Computed values

formula, system, functional, remark, change in adsorption energy relative to the clean surface (positive = weaker binding) [eV]
CH3CH2OH on Rh(111) in the presence of preadsorbed acac (1.9 ligands/nm²), "1.57 nm² cell, acac: acetylacetonate", RPBE//rev-vdW-DF2, the same calculation in rev-vdW-DF2 missed its lab check on clean surfaces; the clean surface's cell may differ in width, 0.10
MoBr4 on Mo(110) with 10.7 preadsorbed H atoms per nm², 1.12 nm² cell, RPBE//rev-vdW-DF2, the same calculation in rev-vdW-DF2 missed its lab check on clean surfaces; it may split as it lands; an adsorbed state may be short-lived, 1.35